Calculated properties

a thermal average over PBEsol's bands (fitted to HSE06's, with spin-orbit coupling) predicts that YAg3Te3 in P-31m (carriers: electrons) (remark: not converged) has an electrons' conductivity mass on HSE06's bands of 0.324 mₑ.

DD-r²SCANH with spin-orbit coupling gives BeAl2Se4 in #82 a calculated band gap of 3.72 eV.

r2SCAN predicts that a Mg2Si5N8(1 1 0) slab in #9 has a surface energy of 2.11 J/m².

r²SCAN, from the optical spectrum predicts that NdAl2C2 in #164 has a plasma energy of the free electrons of 4.86 eV.

r2SCAN predicts that Zr4Ti4Re in #146 has a bulk modulus of 108 GPa.

r2SCAN gives Na4Ag3Al10Si4 in #65 a density of 3.31 g/cm³, an energy above competing phases of 63 meV/atom, a cohesive energy of 3.25 eV/atom and a states at Fermi level of 0.27 per eV per atom.

r²SCANh gives high-pressure delta-V2O5 a net moment of 0.00 μB per atom.

HSE06 gives Hg4ZnAs2I4 in #82 a calculated least direct gap of 1.73 eV.

r2SCAN predicts that NaPd2PtO6 in #65 has a volume of 11.3 Å³ per atom.

r2SCAN predicts that Mg3Pd5Cu in #107 has a shear modulus of 47 GPa and a Young's modulus of 124 GPa.

HSE06 gives CaCuOI2 in P-3m1 a calculated band gap of 1.83 eV.

r²SCAN+U gives LaTiRuO6 in #182 (temperature: 300) (remark: without scattering by spins) a lattice thermal conductivity in its best direction at 300 K by the Boltzmann equation in r2SCAN+U of 5.82 W/(m K), a mean lattice thermal conductivity with one isotope of each element at 300 K by the Boltzmann equation in r2SCAN+U of 5.77 W/(m K), a lattice thermal conductivity along a at 300 K by the Boltzmann equation in r2SCAN+U of 5.82 W/(m K), a lattice thermal conductivity along b at 300 K by the Boltzmann equation in r2SCAN+U of 5.82 W/(m K) and a lattice thermal conductivity along c at 300 K by the Boltzmann equation in r2SCAN+U of 5.59 W/(m K).

strained cells' stresses (r²SCAN+rVV10) predicts that La3Au3Sb4 in #220 (temperature: 600, bands: hse06, carriers: holes, doping: 19) has a longitudinal modulus, as AMSET was given it of 139 GPa.

r2SCAN gives the (11-20) surface of ZnAlPSe in R3m an ionization potential of 5.98 eV.

r2SCAN gives Li3Rh4As in R-3m a net moment of 0.00 μB per atom.

r²SCAN+U predicts that an Au4WO5(1 0 0) slab in #82 has a surface energy of 0.57 J/m².

r2SCAN gives Na2TaWO6 in #155 a density of 7.21 g/cm³, an energy above competing phases of 14 meV/atom, a cohesive energy of 6.09 eV/atom and a states at Fermi level of 0.17 per eV per atom.

r2SCAN predicts that YBeSi in I41md (spin-orbit: if heavy) has a phonon-limited resistivity at 300 K along the best direction in r2SCAN, with any correction for spin-orbit coupling of 17.91 μΩ cm, a ratio of the highest to the lowest resistivity by direction in r2SCAN, with any correction for spin-orbit coupling of 1.08, a phonon-limited resistivity at 77 K by Ziman's formula in r2SCAN, with any correction for spin-orbit coupling of 1.47 μΩ cm, a rise of the phonon-limited resistivity with temperature at 300 K in r2SCAN, with any correction for spin-orbit coupling of 0.425 % per K, a Drude lifetime of the electrons at 300 K in r2SCAN, with any correction for spin-orbit coupling of 13.9 fs and a plasma energy in r2SCAN, with any correction for spin-orbit coupling of 4.32 eV.

r2SCAN predicts that Cu3VSe4 in P-43m has a density of 5.33 g/cm³, an energy above competing phases of -124 meV/atom and a cohesive energy of 3.88 eV/atom.

r2SCAN gives MoSi2 in #62 a net moment of 0.00 μB per atom.

HSE06 gives Sr16Al8Ta3Nb5O48 in #123 an energy of formation of -3.13 eV per atom.

r2SCAN predicts that K2CoPt2S4 in C2/m (remark: the magnetic order is undecided) has a net moment of 0.00 μB per atom.

r2SCAN predicts that the (10-14) surface of CoBO3 in R-3c (no spin) has a surface energy of 1.29 J/m².

HSE06 predicts that BeZn2GeP2Se2 in #115 has a calculated band gap of 1.69 eV.